First-principles data

a (11-20)-oriented V2IrC surface (R3m, #160) (d_slab = 7.1 Å) was studied in GGA-PBEsol, where its γ_surf equals 3.50 J/m².

Within r2SCAN+D3(BJ)-ATM, a (10-10)-oriented CaLa2ZrO6 surface (R-3, #148) (d_slab = 6.9 Å) (remark: doubtful: it includes the strain energy of another functional's geometry) is found to have a γ_surf of 1.24 J/m².

a (110)-oriented Y5RhAu4 surface (P4/mmm, #123) (d_slab = 10.0 Å) was studied in r2SCAN meta-GGA, where its γ_surf equals 1.06 J/m².

a (100)-oriented LaSeCl surface (Pnma, #62) (d_slab = 15.0 Å) was studied in r2SCAN+SOC (remark: doubtful: it includes the strain energy of another functional's geometry), where its γ_surf equals 0.71 J/m².